Simulation summary

- Sc4RhCo2Cd (space group R-3m): r²SCAN net magnetization 0.17 μB per atom
- Hg5Cu3 (space group P4/mmm): HSE06 (remark: doubtful: it relaxed to a cell whose proportions differ from the given one's by over 8%) average volume per atom 18.2 Å3/atom
- Tl4CdHgSi2S8 (space group P-42m): GW (G0W0 from r²SCAN) strong optical absorption onset E_onset at 10 μm⁻¹ 2.967 eV, R(589 nm) 22.19 %, real refractive index (589 nm) 2.781, real refractive index (193 nm) 2.190, imaginary part of the refractive index at 193 nm 2.036
- PbCdS2 (space group P3m1): GGA-PBEsol CBM effective mass 0.39 mₑ
- Li3BiSe4 (space group Cmmm): LDA average DOS within approximately ±0.2 eV of the Fermi level 0.240 states/eV per atom
- Na4Al4As3P (space group P1): r²SCAN CBM effective mass 0.35 mₑ
- Al2Mo5 (space group R-3m): EAM (force field) arithmetic mean of the Voigt and Reuss shear moduli 73.73 GPa, isotropic Young's modulus in the Voigt–Reuss–Hill (VRH) scheme 193.1 GPa, elastic stiffness coefficient c11 270.0 GPa, elastic stiffness coefficient c12 119.5 GPa, elastic stiffness coefficient c13 117.1 GPa, elastic stiffness coefficient c33 270.4 GPa
- Pt2NiSi (space group Fmmm): GGA-PBEsol average volume per atom 13.1 Å3/atom
- MgLi5 (space group P-62m): HSE06 (remark: doubtful: it includes the strain energy of another functional's geometry) ΔHf -0.03 eV atom⁻¹
- B2 CoFe (space group Pm-3m), +1.6% strain applied along the [001] axis: EAM (force field) energy relative to the unstrained structure 0.668 meV per atom, uniaxial stress σ (positive in tension) 1.183 GPa
- C15 CaIr2: r²SCAN average DOS within approximately ±0.2 eV of the Fermi level 0.901 states/eV per atom
- NbMnAl (space group P63/mmc), spin-polarized, FM: r²SCAN computed energy gap 0.00 eV
- UPt2Sn (space group P63/mmc), +0.8% biaxial strain in the (0001) plane: r²SCAN (remark: doubtful) energy relative to the unstrained structure 1.121 meV per atom, ⟨σ∥⟩ (tension positive) 1.121 GPa
- Ti7Rh6 (space group R-3m): MACE-MPA-0 (machine-learned potential) average volume per atom 15.6 Å3/atom
- C10H10Cl2HgN6O2 (space group P-1), at 1.5 GPa: HSE06+D3(BJ) computed energy gap 3.44 eV
- V3PO7 (space group R3m), 120° magnetically ordered state: GGA-PBEsol computed energy gap 0.30 eV
- matlockite-type CaFCl, under biaxial strain of -2.4% in the (001) plane: GW (G0W0 from LDA) computed energy gap 8.81 eV
- LaCoIn6 (space group P4/mmm): GGA-PBEsol computed energy gap 0.00 eV
- YGaO3 (space group P4mm): MS2 CBM effective mass 0.32 mₑ
- TaVS4 (space group C2/m): r²SCAN+D3(BJ) average volume per atom 18.6 Å3/atom
- Co6ZnGe (space group P4/mmm), spin-polarized, FM: HSE06 computed energy gap 0.00 eV
- Ag3BiTe4 (space group C2/m): r²SCAN average DOS within approximately ±0.2 eV of the Fermi level 0.367 states/eV per atom
- PbCd2SeTe2 (space group Cm): OFR2 computed energy gap 1.40 eV
- AgBC4N4 (space group P-43m), under biaxial strain of +1.6% in the (001) plane: r²SCAN+rVV10 median energy of optical transitions 8.269 eV